{"compound": "tetragonal Ru2Al3", "space_group": "I4/mmm", "method": "DFT-PBEsol", "electron-phonon resistivity at 300 K [μΩ·cm]": 8.8}